Task: estimate the PBE+D3(BJ) result for CdN2Si (P-6m2).
Answer: DOS at EF 0.495 states/eV per atom and mean Fermi velocity ⟨vF⟩ 3.666 10⁵ m/s

Task: estimate the DFT-PBE result for Ga2N7Sc5 (C2/m).
Answer: harmonic average of the effective mass of holes over crystal directions 0.425 mₑ